[r²SCAN+U] Li4Ni3Co(PO4)4 in Pm: net spin moment = 0.0 μB/atom
[r²SCAN] MnFeB in C2/m, (010) surface: surface energy γ = 2.7 J m⁻²
[r²SCAN] Hf2TaGe2 in P4/mbm, (211) face: surface energy γ = 2.0 J m⁻²
[HSE] reedmergnerite (NaSi3BO8): computed energy band gap = 7.3 eV
[HSE] CaAs2P in P-1: computed energy band gap = 0.0 eV
[diffusion Monte Carlo on cohesion (with LDA's fixed nodes)] cubic K2SiH6 in Fm-3m: atomisation energy per atom calculated with diffusion QMC = 2.57 eV atom⁻¹
[r²SCAN+U] Zr15VO32 in P1 (remark: the magnetic order is undecided): net spin moment = 0.0 μB/atom
[r²SCAN+DMFT at 600 K with a fixed double counting] Mn2FeIrP2 in Pmc21: percentage of magnetic-ion-derived states at the poorer edge of the DMFT gap E_g, reported as 0 if E_g is zero or set by a wide band = 0.00 %